Task: estimate the HSEsol result for Mo₄SSeTe₆ (space group Pm).
Answer: theoretical lowest direct band-gap energy E_dir 1.213 eV

Task: estimate the PET-OMat-S+D3(BJ) (machine-learned potential) result for Sc₃InN₄ (space group Cmmm).
Answer: cell volume per atom 12 Å^3/atom

Task: estimate the DFT-PBE result for In₃AlAs₂Bi₂ (space group Cm).
Answer: ΔH_f -0.1 eV per atom

Q: What does PET-OMat-S (machine-learned potential) give for PtCo₃Ti₂Si₂ (space group Pm)?
A: The B_0 is 159 GPa.

Q: What does HSE06@PBE give for TaNS (space group C2/m)?
A: The theoretical lowest direct band-gap energy E_dir is 2.638 eV.

Q: What does DFT-r2SCAN give for Hf₆TaNbC₈ (space group C2/m) (-4.5% equibiaxial strain in (001))?
A: The density of states within about 0.4 eV of the Fermi energy is 0.204 states/eV per atom and the mean biaxial stress (tension positive) is -31.94 GPa.

Task: estimate the GW (G0W0@PBE) result for K₂TaNbO₆ (space group Fm3̄m).
Answer: theoretical energy band gap 2.7 eV
When KTa0.5Nb0.5O3 (alloy) is measured, the band gap is 3.6 eV.

Task: estimate the DFT (LDA) result for InGa₂Al₂N₅ (space group Cm) (uniaxial [001] strain of +0.8%).
Answer: theoretical lowest direct band-gap energy E_dir 1.634 eV

Task: estimate the DFT-PBE result for Co2PtPd (space group Pmmm) (no spin).
Answer: density of states within about 0.4 eV of the Fermi energy 2.300 states/eV per atom

Task: estimate the DFT-PBE result for C15 TaCo2 (space group Fd-3m).
Answer: unit-cell parameter a 6.733 Å, density 13.01 g cm⁻³, average nearest-neighbor distance ⟨d_NN⟩ 2.517 Å, shortest Co–neighbor distance in the first coordination shell 2.380 Å and longest Co–neighbour distance in the first coordination sphere 2.380 Å
Experiment gives TaCo2 (Fd-3m) a = 6.761 Å (C15, 298 K). Experiment gives TaCo2 (α, MgZn2 type, P63/mmc) a density of 12.73 g/cm³ (X-ray density, X-ray diffraction).

Q: What does PET-OMAD-S (machine-learned potential) give for Cd₂Zn₆S₇Se (space group P3m1)?
A: The cell volume per atom is 21 Å^3/atom.

Task: estimate the DFT-r2SCAN result for LaBi₂AlO₆ (space group Pmn2₁).
Answer: theoretical energy band gap 2.4 eV

Task: estimate the DFT-PBEsol result for ScInO₃ (space group R32).
Answer: theoretical lowest direct band-gap energy E_dir 3.132 eV

Q: What does DFT-PBEsol give for Ti3VC2N2 (space group R3m) (-4.5% biaxial strain in the (0001) plane)?
A: The unit-cell parameter a is 2.847 Å, the c lattice constant is 30.03 Å, the density is 5.828 g cm⁻³, the average nearest-neighbor distance ⟨d_NN⟩ is 2.055 Å, the shortest Ti–neighbor distance in the first coordination shell is 2.058 Å and the longest Ti–neighbour distance in the first coordination sphere is 2.098 Å.

Task: estimate the HSE06@PBE result for HfO₂ (hafnium dioxide) (space group P4₂/nmc) (-1.2% equibiaxial strain in (001)).
Answer: theoretical lowest direct band-gap energy E_dir 6.481 eV
As measured, unstrained HfO2 (phase not stated) has a smallest direct gap of 5.9 eV.

Task: estimate the non-SCC DFTB+LJ (tight binding) result for h-boron nitride (space group P6₃/mmc) (uniaxial [0001] strain of +1.5%).
Answer: electron effective mass m* 0.59 m_e

Task: estimate the DFT-r2SCAN result for Ge₃Si₃N₈ (space group Imm2) (+3% equibiaxial strain in (001)).
Answer: strain-induced change in total energy 24.16 meV per atom and mean biaxial stress (tension positive) 13.70 GPa

Task: estimate the PBE+D3(BJ) result for Sn3ZnO4 (space group Amm2).
Answer: hole effective mass m_h* harmonically averaged over directions 0.782 m_e

Task: estimate the DFT-PBEsol result for CuNbO₃ (space group R3̄c) (at 6 GPa).
Answer: unit-cell parameter a 5.117 Å, c lattice constant 14.07 Å, density 6.383 g cm⁻³ and average nearest-neighbor distance ⟨d_NN⟩ 1.946 Å

Task: estimate the DFT-PBEsol result for Li₂HgBi (space group F4̄3m) (in the Li₂AuBi lattice).
Answer: theoretical energy band gap 0.0 eV

Q: What does PET-MAD-S 1.6 (machine-learned potential) give for CuZr (space group R3̄m) (remark: doubtful: it relaxed to a cell whose proportions differ from the given one's by over 8%)?
A: The ΔH_f is 0.2 eV per atom.

Task: estimate the DFT-r2SCAN result for PdCoSi₄ (space group R3̄m) (at 10 GPa).
Answer: cell volume per atom 13 Å^3/atom

Task: estimate the DFT-PBEsol result for PbCdTe2 (space group R-3m).
Answer: cell volume per atom 30 Å^3/atom

Q: What does PBE+D3(BJ) give for Re4S5Se3 (space group Pm)?
A: The average distance from the Re site to its 6 nearest neighbors is 2.456 Å.